First-principles data

r²SCAN predicts that a film of a-Hf$_{2}$La$_{2}$O$_{7}$ on 4H-SiC (remark: a learned potential made the glass) has an insulator density of 7.39 g/cm³ and an insulator's optical permittivity of 4.08.
r²SCAN gives a film of a-Sr$_{2}$Ta$_{2}$O$_{7}$ on GaN (remark: a learned potential made the glass) an insulator density of 5.97 g/cm³ and an insulator's optical permittivity of 3.29.
r²SCAN predicts that a film of a-Al$_{0.8}$Hf$_{0.2}$O$_{0.97}$N$_{0.42}$ on 4H-SiC (remark: a learned potential made the glass) has an insulator density of 4.65 g/cm³ and an insulator's optical permittivity of 3.59.
r²SCAN predicts that amorphous Al2Sn2O7 on GaN (remark: a learned potential made the glass) has an insulator density of 4.81 g/cm³ and an insulator's optical permittivity of 3.38.
r²SCAN gives amorphous Sr2Ta2O7 on 4H-SiC (remark: a learned potential made the glass) an insulator density of 5.97 g/cm³ and an insulator's optical permittivity of 3.29.
r²SCAN gives a film of a-Al$_{0.5}$Si$_{0.5}$O$_{1.07}$N$_{0.46}$ on GaN (remark: a learned potential made the glass) an insulator density of 2.55 g/cm³ and an insulator's optical permittivity of 2.74.
r²SCAN predicts that a film of a-P$_{2}$Zr$_{2}$O$_{9}$ on 4H-SiC (remark: a learned potential made the glass) has an insulator density of 3.29 g/cm³ and an insulator's optical permittivity of 2.89.
r²SCAN predicts that a film of a-B$_{2}$O$_{3}$ on GaN (remark: a learned potential made the glass) has an insulator density of 1.55 g/cm³ and an insulator's optical permittivity of 1.93.
r²SCAN gives a film of a-La$_{2}$Si$_{2}$O$_{7}$ on 4H-SiC (remark: a learned potential made the glass) an insulator density of 4.48 g/cm³ and an insulator's optical permittivity of 3.16.
r²SCAN predicts that a film of a-Mg$_{2}$Y$_{2}$O$_{5}$ on GaN (remark: a learned potential made the glass) has an insulator density of 4.18 g/cm³ and an insulator's optical permittivity of 3.44.
r²SCAN predicts that amorphous Al2Hf2O7 on GaN (remark: a learned potential made the glass) has an insulator density of 6.54 g/cm³ and an insulator's optical permittivity of 3.52.
r²SCAN predicts that a film of a-PYO$_{4}$ on 4H-SiC (remark: a learned potential made the glass) has an insulator density of 3.63 g/cm³ and an insulator's optical permittivity of 2.81.
r²SCAN predicts that a film of a-ZrO$_{2}$ on GaN (remark: a learned potential made the glass) has an insulator density of 5.26 g/cm³ and an insulator's optical permittivity of 4.53.
r²SCAN predicts that a film of a-La$_{0.6}$Si$_{0.4}$O$_{1.24}$N$_{0.31}$ on 4H-SiC (remark: a learned potential made the glass) has an insulator density of 5.04 g/cm³ and an insulator's optical permittivity of 3.77.
r²SCAN gives a film of a-La$_{0.6}$P$_{0.4}$O$_{1.9}$ on 4H-SiC (remark: a learned potential made the glass) an insulator density of 4.70 g/cm³ and an insulator's optical permittivity of 3.18.
r²SCAN predicts that a film of a-Al$_{0.6}$Ta$_{0.4}$O$_{1.9}$ on GaN (remark: a learned potential made the glass) has an insulator density of 4.99 g/cm³ and an insulator's optical permittivity of 3.12.
r²SCAN gives a film of a-Si$_{0.7}$Al$_{0.3}$O$_{1.85}$ on 4H-SiC (remark: a learned potential made the glass) an insulator density of 2.29 g/cm³ and an insulator's optical permittivity of 2.20.
r²SCAN gives a film of a-Si$_{0.6}$Sr$_{0.4}$O$_{1.6}$ on GaN (remark: a learned potential made the glass) an insulator density of 3.24 g/cm³ and an insulator's optical permittivity of 2.51.
r²SCAN predicts that a film of a-Mg$_{0.5}$Si$_{0.5}$O$_{0.91}$N$_{0.39}$ on 4H-SiC (remark: a learned potential made the glass) has an insulator density of 2.72 g/cm³ and an insulator's optical permittivity of 2.88.
r²SCAN predicts that amorphous Si0.8Al0.2O0.76N0.76 on 4H-SiC (remark: a learned potential made the glass) has an insulator density of 2.58 g/cm³ and an insulator's optical permittivity of 2.96.
r²SCAN predicts that amorphous LaScO3 on 4H-SiC (remark: a learned potential made the glass) has an insulator density of 5.05 g/cm³ and an insulator's optical permittivity of 4.16.
r²SCAN predicts that a film of a-Al$_{0.7}$B$_{0.3}$N on GaN (remark: a learned potential made the glass) has an insulator density of 2.64 g/cm³ and an insulator's optical permittivity of 3.90.
r²SCAN predicts that a film of a-Si$_{0.7}$Lu$_{0.3}$O$_{1.13}$N$_{0.48}$ on 4H-SiC (remark: a learned potential made the glass) has an insulator density of 4.48 g/cm³ and an insulator's optical permittivity of 3.01.
r²SCAN gives a film of a-Si$_{0.6}$Zr$_{0.4}$O$_{1.22}$N$_{0.52}$ on 4H-SiC (remark: a learned potential made the glass) an insulator density of 3.61 g/cm³ and an insulator's optical permittivity of 3.62.